compound & symmetry & case & method & remark & formation enthalpy [eV atom⁻¹] \\
\hline
NbSnTe4 & No. 187 & - & PET-MAD-S 1.6 (machine-learned potential) & doubtful: it includes the strain energy of another functional's geometry & -0.17 \\
HfSeTe & - & sheet & PBEsol & - & -1.04 \\
YCo4B & P6/mmm & - & PBE & - & -0.30 \\
Ca3O2Se & No. 139 & - & MACE-MPA-0 (machine-learned potential) & - & -2.43 \\
SnAuInLi & No. 216 & - & PET-OMat-S (machine-learned potential) & - & -0.23 \\
MnHgS2 & No. 156 & - & MACE-MPA-0 (machine-learned potential) & not the ground state & -0.34 \\
CdPbTe2 & No. 227 & - & PBEsol & - & -0.31 \\
CsKAgInCl6 & P42/mmc & - & PBE & doubtful: it includes the strain energy of another functional's geometry & -1.35 \\
ZnCdMg2O4 & No. 156 & P3m1 order with 30% unlike pairs & PBE & - & -1.88 \\
Nb2TaBaO6 & No. 38 & - & LDA & - & -2.64 \\
In2TeSe & P4/mmm & - & TPSS & - & -0.19 \\
GeSi5C6 & P3m1 & - & optB88-vdW & doubtful: it includes the strain energy of another functional's geometry & -0.15 \\
Ga6Se5S & No. 8 & - & PBE+D3 & doubtful: it includes the strain energy of another functional's geometry & -0.62 \\
AlTi3C & No. 221 & - & PET-OMat-S (machine-learned potential) & - & -0.62 \\
Sn4Ni3Au & No. 51 & - & PET-OMat-S (machine-learned potential) & - & -0.22 \\
Mo2Fe & No. 164 & P-3m1 order with 42% unlike pairs & MS2 & - & 0.13 \\
Co3Cr4LiO12 & No. 204 & - & PBE+U & - & -1.81 \\
LiCu4PBi2 & No. 123 & - & PBEsol & - & 0.02 \\
TaZrCa2O6 & No. 123 & - & r²SCAN & - & -3.24 \\
CaPTe3 & No. 148 & - & r²SCAN+D3(BJ)-ATM & doubtful: it includes the strain energy of another functional's geometry & -0.68 \\
ordered TiS1.5Te0.5 & No. 156 & - & vdW-DF-cx & doubtful: it includes the strain energy of another functional's geometry & -1.23 \\
antiperovskite ZnMn3C & No. 221 & - & PBE & - & -0.07 \\
LaK3I6 & No. 225 & - & r²SCAN & - & -1.76 \\
L12-ordered AgAu3 & - & - & r²SCAN & - & -0.06 \\
ordered AlP0.5Sb0.5 & No. 46 & - & SevenNet-0+D3(BJ) (machine-learned potential) & - & -0.28 \\
NiFe & No. 221 & - & PBEsol & - & 0.11 \\
Mo4Zr8CN3 & No. 164 & - & PBE & doubtful: it includes the strain energy of another functional's geometry & -0.55 \\
VTiTa2B4 & No. 10 & - & PBEsol & - & -0.53 \\
CuRh & No. 221 & - & PET-OMat-S (machine-learned potential) & - & 0.16 \\
Ru2FePb & Fm-3m & - & SevenNet-l3i5 (machine-learned potential) & - & 0.37 \\
Mo2Ti & No. 139 & - & PET-OMat-S (machine-learned potential) & - & -0.15 \\
Cu2SrB2O6 & No. 140 & - & WC & not the ground state & -1.98 \\